Computed values

Q: What does r2SCAN with HSE06's shift give for glassy zirconium aluminum oxide (Zr₀.₇₇Al₀.₂₃O₁.₈₈₅) (remark: a learned potential made the glass)?
A: The theoretical E_g (Tauc) is 5.22 eV and the RI at 633 nm is 2.106.

Q: What does r2SCAN with HSE06's shift give for glassy ZrSiON (24 at.% Zr, 10.8 at.% Si, 56.8 at.% O and 8.5 at.% N) (remark: a learned potential made the glass)?
A: The theoretical E_g (Tauc) is 3.98 eV and the RI at 633 nm is 2.061.

Task: estimate the r2SCAN+rVV10 result for amorphous In64Zn31Ga5 oxide (remark: a learned potential made the glass).
Answer: mass per unit volume 6.539 g/cm³, E-modulus 101 GPa, cation coordination number (mean) 5.15, mean bond distance 2.107 Å and E_form -1.73 eV/atom

Task: estimate the r2SCAN with HSE06's shift result for glassy indium tin zinc aluminum oxide (Sn/(In+Sn+Zn+Al) = 0.18, Zn/(In+Sn+Zn+Al) = 0.09, Al/(In+Sn+Zn+Al) = 0.06) (remark: a learned potential made the glass).
Answer: theoretical E_g (Tauc) 2.05 eV and RI at 633 nm 2.116

Q: What does r2SCAN meta-GGA give for glassy IGTO (Sn:In:Ga = 47:27:26) (remark: a learned potential made the glass)?
A: The ε(0) is 14.1.

Q: What does a learned potential give for amorphous Si oxynitride with 12% N?
A: The density (d) is 2.332 g/cm³, the number density n is 70.10 atoms/nm³ and the mean coordination number (CN) of cations is 3.993.

Q: What does r2SCAN+rVV10 give for glassy ITO (Sn:In = 72:28) (remark: a learned potential made the glass)?
A: The mass per unit volume is 6.695 g/cm³, the E-modulus is 121 GPa, the cation coordination number (mean) is 5.90, the mean bond distance is 2.098 Å and the E_form is -1.75 eV/atom.

Q: What does r2SCAN meta-GGA give for glassy Se-Ge-Te (37 at.% Ge and 24 at.% Te, balance Se) (remark: a learned potential made the glass)?
A: The ε(0) is 15.0.

Q: What does r2SCAN meta-GGA give for melt-quenched amorphous Co-B-Fe (34 at.% B and 11 at.% Fe, balance Co) (remark: a learned potential made the glass)?
A: The mass per unit volume is 7.790 g/cm³, the average CN is 11.9, the mean bond distance is 2.340 Å and the E_form is -0.0374 eV/atom.

Q: What does r2SCAN+rVV10 give for glassy aluminum germanium silicon boron oxide (Ge/(Al+Ge+Si+B) = 0.14, Si/(Al+Ge+Si+B) = 0.09, B/(Al+Ge+Si+B) = 0.08) (remark: a learned potential made the glass)?
A: The mass per unit volume is 3.256 g/cm³, the E-modulus is 127 GPa, the cation coordination number (mean) is 4.48, the mean bond distance is 1.775 Å and the E_form is -2.89 eV/atom.

Task: estimate the r2SCAN meta-GGA result for glassy aluminum lanthanum niobium oxide (La/(Al+La+Nb) = 0.29, Nb/(Al+La+Nb) = 0.16) (remark: a learned potential made the glass).
Answer: ε(0) 16.4

Task: estimate the r2SCAN+D3 result for amorphous Ge25As16Te59 (remark: a learned potential made the glass).
Answer: E_form 0.0673 eV/atom